First-principles data

At the r2SCAN meta-GGA level, tetragonal BaNi2As2 [I4/mmm] shows a phonon contribution to the Helmholtz free energy (T = 50 K) of 25 meV per atom, a phonon contribution to the Helmholtz free energy (T = 100 K) of 20 meV per atom, a phonon contribution to the Helmholtz free energy (T = 200 K) of -4 meV per atom, a phonon contribution to the Helmholtz free energy (T = 298 K) of -39 meV per atom, a phonon contribution to the Helmholtz free energy (T = 600 K) of -190 meV per atom and a phonon contribution to the Helmholtz free energy (T = 1000 K) of -449 meV per atom.
At the r²SCAN+U level, rhombohedral LaFe3(BO3)4 [R32] shows a phonon contribution to the Helmholtz free energy (T = 50 K) of 96 meV per atom, a phonon contribution to the Helmholtz free energy (T = 100 K) of 95 meV per atom, a phonon contribution to the Helmholtz free energy (T = 200 K) of 88 meV per atom, a phonon contribution to the Helmholtz free energy (T = 298 K) of 76 meV per atom, a phonon contribution to the Helmholtz free energy (T = 600 K) of 5 meV per atom and a phonon contribution to the Helmholtz free energy (T = 1000 K) of -138 meV per atom.
According to r2SCAN meta-GGA, La2ScSbO7 [Imma] has a phonon contribution to the Helmholtz free energy (T = 50 K) of 61 meV per atom, a phonon contribution to the Helmholtz free energy (T = 100 K) of 60 meV per atom, a phonon contribution to the Helmholtz free energy (T = 200 K) of 50 meV per atom, a phonon contribution to the Helmholtz free energy (T = 298 K) of 33 meV per atom, a phonon contribution to the Helmholtz free energy (T = 600 K) of -58 meV per atom and a phonon contribution to the Helmholtz free energy (T = 1000 K) of -234 meV per atom.
At the r2SCAN meta-GGA level, tetragonal Y2WO6 [P42/mnm] shows a phonon contribution to the Helmholtz free energy (T = 50 K) of 64 meV per atom, a phonon contribution to the Helmholtz free energy (T = 100 K) of 62 meV per atom, a phonon contribution to the Helmholtz free energy (T = 200 K) of 53 meV per atom, a phonon contribution to the Helmholtz free energy (T = 298 K) of 35 meV per atom, a phonon contribution to the Helmholtz free energy (T = 600 K) of -55 meV per atom and a phonon contribution to the Helmholtz free energy (T = 1000 K) of -229 meV per atom.
At the r2SCAN meta-GGA level, orthorhombic K2CdO2 [Pbcn] shows a phonon contribution to the Helmholtz free energy (T = 50 K) of 37 meV per atom, a phonon contribution to the Helmholtz free energy (T = 100 K) of 33 meV per atom, a phonon contribution to the Helmholtz free energy (T = 200 K) of 15 meV per atom, a phonon contribution to the Helmholtz free energy (T = 298 K) of -14 meV per atom, a phonon contribution to the Helmholtz free energy (T = 600 K) of -143 meV per atom and a phonon contribution to the Helmholtz free energy (T = 1000 K) of -372 meV per atom.
According to r2SCAN meta-GGA, hexagonal ScRu6P4 [P-6m2] has a phonon contribution to the Helmholtz free energy (T = 50 K) of 44 meV per atom, a phonon contribution to the Helmholtz free energy (T = 100 K) of 42 meV per atom, a phonon contribution to the Helmholtz free energy (T = 200 K) of 30 meV per atom, a phonon contribution to the Helmholtz free energy (T = 298 K) of 8 meV per atom, a phonon contribution to the Helmholtz free energy (T = 600 K) of -99 meV per atom and a phonon contribution to the Helmholtz free energy (T = 1000 K) of -300 meV per atom.
According to r2SCAN meta-GGA, monoclinic ordered NiGe0.5Si0.5 [P21/m] has a phonon contribution to the Helmholtz free energy (T = 50 K) of 41 meV per atom, a phonon contribution to the Helmholtz free energy (T = 100 K) of 39 meV per atom, a phonon contribution to the Helmholtz free energy (T = 200 K) of 26 meV per atom, a phonon contribution to the Helmholtz free energy (T = 298 K) of 3 meV per atom, a phonon contribution to the Helmholtz free energy (T = 600 K) of -108 meV per atom and a phonon contribution to the Helmholtz free energy (T = 1000 K) of -315 meV per atom.
At the r²SCAN+U level, trigonal LaCrIrO6 [P-31c] shows a phonon contribution to the Helmholtz free energy (T = 50 K) of 66 meV per atom, a phonon contribution to the Helmholtz free energy (T = 100 K) of 64 meV per atom, a phonon contribution to the Helmholtz free energy (T = 200 K) of 54 meV per atom, a phonon contribution to the Helmholtz free energy (T = 298 K) of 37 meV per atom, a phonon contribution to the Helmholtz free energy (T = 600 K) of -52 meV per atom and a phonon contribution to the Helmholtz free energy (T = 1000 K) of -225 meV per atom.
According to r²SCAN+rVV10, rhombohedral NaSmTe2 [R-3m] has a phonon contribution to the Helmholtz free energy (T = 50 K) of 18 meV per atom, a phonon contribution to the Helmholtz free energy (T = 100 K) of 11 meV per atom, a phonon contribution to the Helmholtz free energy (T = 200 K) of -18 meV per atom, a phonon contribution to the Helmholtz free energy (T = 298 K) of -58 meV per atom, a phonon contribution to the Helmholtz free energy (T = 600 K) of -227 meV per atom and a phonon contribution to the Helmholtz free energy (T = 1000 K) of -510 meV per atom.
At the r2SCAN meta-GGA level, rhombohedral Ca2LaNbO6 [R3] shows a phonon contribution to the Helmholtz free energy (T = 50 K) of 58 meV per atom, a phonon contribution to the Helmholtz free energy (T = 100 K) of 57 meV per atom, a phonon contribution to the Helmholtz free energy (T = 200 K) of 47 meV per atom, a phonon contribution to the Helmholtz free energy (T = 298 K) of 28 meV per atom, a phonon contribution to the Helmholtz free energy (T = 600 K) of -65 meV per atom and a phonon contribution to the Helmholtz free energy (T = 1000 K) of -245 meV per atom.
According to r2SCAN meta-GGA, trigonal BaTiTeO6 [P-31c] has a phonon contribution to the Helmholtz free energy (T = 50 K) of 69 meV per atom, a phonon contribution to the Helmholtz free energy (T = 100 K) of 66 meV per atom, a phonon contribution to the Helmholtz free energy (T = 200 K) of 56 meV per atom, a phonon contribution to the Helmholtz free energy (T = 298 K) of 39 meV per atom, a phonon contribution to the Helmholtz free energy (T = 600 K) of -50 meV per atom and a phonon contribution to the Helmholtz free energy (T = 1000 K) of -222 meV per atom.
At the r²SCAN+rVV10 level, 3R-MoTe2 shows a phonon contribution to the Helmholtz free energy (T = 50 K) of 29 meV per atom, a phonon contribution to the Helmholtz free energy (T = 100 K) of 24 meV per atom, a phonon contribution to the Helmholtz free energy (T = 200 K) of 4 meV per atom, a phonon contribution to the Helmholtz free energy (T = 298 K) of -28 meV per atom, a phonon contribution to the Helmholtz free energy (T = 600 K) of -167 meV per atom and a phonon contribution to the Helmholtz free energy (T = 1000 K) of -412 meV per atom.
At the r²SCAN+U level, tetragonal NiInTeO6 [P42nm] shows a phonon contribution to the Helmholtz free energy (T = 50 K) of 70 meV per atom, a phonon contribution to the Helmholtz free energy (T = 100 K) of 68 meV per atom, a phonon contribution to the Helmholtz free energy (T = 200 K) of 60 meV per atom, a phonon contribution to the Helmholtz free energy (T = 298 K) of 45 meV per atom, a phonon contribution to the Helmholtz free energy (T = 600 K) of -37 meV per atom and a phonon contribution to the Helmholtz free energy (T = 1000 K) of -201 meV per atom.
At the r2SCAN meta-GGA level, SrAg2Si2 [I4/mmm] shows a phonon contribution to the Helmholtz free energy (T = 50 K) of 30 meV per atom, a phonon contribution to the Helmholtz free energy (T = 100 K) of 25 meV per atom, a phonon contribution to the Helmholtz free energy (T = 200 K) of 4 meV per atom, a phonon contribution to the Helmholtz free energy (T = 298 K) of -28 meV per atom, a phonon contribution to the Helmholtz free energy (T = 600 K) of -169 meV per atom and a phonon contribution to the Helmholtz free energy (T = 1000 K) of -414 meV per atom.
According to r²SCAN+U, YMnGeO5 [P-1] has a phonon contribution to the Helmholtz free energy (T = 50 K) of 70 meV per atom, a phonon contribution to the Helmholtz free energy (T = 100 K) of 69 meV per atom, a phonon contribution to the Helmholtz free energy (T = 200 K) of 60 meV per atom, a phonon contribution to the Helmholtz free energy (T = 298 K) of 45 meV per atom, a phonon contribution to the Helmholtz free energy (T = 600 K) of -38 meV per atom and a phonon contribution to the Helmholtz free energy (T = 1000 K) of -203 meV per atom.
At the r2SCAN meta-GGA level, Nd3FeGaS7 [P63] shows a phonon contribution to the Helmholtz free energy (T = 50 K) of 35 meV per atom, a phonon contribution to the Helmholtz free energy (T = 100 K) of 31 meV per atom, a phonon contribution to the Helmholtz free energy (T = 200 K) of 13 meV per atom, a phonon contribution to the Helmholtz free energy (T = 298 K) of -15 meV per atom, a phonon contribution to the Helmholtz free energy (T = 600 K) of -143 meV per atom and a phonon contribution to the Helmholtz free energy (T = 1000 K) of -372 meV per atom.
According to r²SCAN+U, monoclinic CrSnO4 [P21/c] has a phonon contribution to the Helmholtz free energy (T = 50 K) of 74 meV per atom, a phonon contribution to the Helmholtz free energy (T = 100 K) of 73 meV per atom, a phonon contribution to the Helmholtz free energy (T = 200 K) of 66 meV per atom, a phonon contribution to the Helmholtz free energy (T = 298 K) of 53 meV per atom, a phonon contribution to the Helmholtz free energy (T = 600 K) of -22 meV per atom and a phonon contribution to the Helmholtz free energy (T = 1000 K) of -176 meV per atom.
At the r2SCAN meta-GGA level, SrAl2SiO3N2 [P212121] shows a phonon contribution to the Helmholtz free energy (T = 50 K) of 89 meV per atom, a phonon contribution to the Helmholtz free energy (T = 100 K) of 88 meV per atom, a phonon contribution to the Helmholtz free energy (T = 200 K) of 81 meV per atom, a phonon contribution to the Helmholtz free energy (T = 298 K) of 68 meV per atom, a phonon contribution to the Helmholtz free energy (T = 600 K) of -4 meV per atom and a phonon contribution to the Helmholtz free energy (T = 1000 K) of -150 meV per atom.
At the r²SCAN+U level, monoclinic Na4FePtO6 [C2] shows a phonon contribution to the Helmholtz free energy (T = 50 K) of 58 meV per atom, a phonon contribution to the Helmholtz free energy (T = 100 K) of 57 meV per atom, a phonon contribution to the Helmholtz free energy (T = 200 K) of 48 meV per atom, a phonon contribution to the Helmholtz free energy (T = 298 K) of 31 meV per atom, a phonon contribution to the Helmholtz free energy (T = 600 K) of -58 meV per atom and a phonon contribution to the Helmholtz free energy (T = 1000 K) of -234 meV per atom.
According to r2SCAN meta-GGA, BaSr2In6O12 [P-6] has a phonon contribution to the Helmholtz free energy (T = 50 K) of 54 meV per atom, a phonon contribution to the Helmholtz free energy (T = 100 K) of 52 meV per atom, a phonon contribution to the Helmholtz free energy (T = 200 K) of 41 meV per atom, a phonon contribution to the Helmholtz free energy (T = 298 K) of 21 meV per atom, a phonon contribution to the Helmholtz free energy (T = 600 K) of -78 meV per atom and a phonon contribution to the Helmholtz free energy (T = 1000 K) of -267 meV per atom.
At the r2SCAN meta-GGA level, CaCu2O3 [Pmmn] shows a phonon contribution to the Helmholtz free energy (T = 50 K) of 57 meV per atom, a phonon contribution to the Helmholtz free energy (T = 100 K) of 55 meV per atom, a phonon contribution to the Helmholtz free energy (T = 200 K) of 44 meV per atom, a phonon contribution to the Helmholtz free energy (T = 298 K) of 26 meV per atom, a phonon contribution to the Helmholtz free energy (T = 600 K) of -70 meV per atom and a phonon contribution to the Helmholtz free energy (T = 1000 K) of -253 meV per atom.
At the r²SCAN+U level, TbMnO3 [Pnma] shows a phonon contribution to the Helmholtz free energy (T = 50 K) of 62 meV per atom, a phonon contribution to the Helmholtz free energy (T = 100 K) of 61 meV per atom, a phonon contribution to the Helmholtz free energy (T = 200 K) of 51 meV per atom, a phonon contribution to the Helmholtz free energy (T = 298 K) of 35 meV per atom, a phonon contribution to the Helmholtz free energy (T = 600 K) of -54 meV per atom and a phonon contribution to the Helmholtz free energy (T = 1000 K) of -227 meV per atom.
At the r2SCAN meta-GGA level, W6Co6C [Fd-3m] shows a phonon contribution to the Helmholtz free energy (T = 50 K) of 40 meV per atom, a phonon contribution to the Helmholtz free energy (T = 100 K) of 37 meV per atom, a phonon contribution to the Helmholtz free energy (T = 200 K) of 21 meV per atom, a phonon contribution to the Helmholtz free energy (T = 298 K) of -5 meV per atom, a phonon contribution to the Helmholtz free energy (T = 600 K) of -125 meV per atom and a phonon contribution to the Helmholtz free energy (T = 1000 K) of -344 meV per atom.
According to r2SCAN meta-GGA, monoclinic KH2PO3S [Cm] has a phonon contribution to the Helmholtz free energy (T = 50 K) of 127 meV per atom, a phonon contribution to the Helmholtz free energy (T = 100 K) of 125 meV per atom, a phonon contribution to the Helmholtz free energy (T = 200 K) of 115 meV per atom, a phonon contribution to the Helmholtz free energy (T = 298 K) of 99 meV per atom, a phonon contribution to the Helmholtz free energy (T = 600 K) of 21 meV per atom and a phonon contribution to the Helmholtz free energy (T = 1000 K) of -129 meV per atom.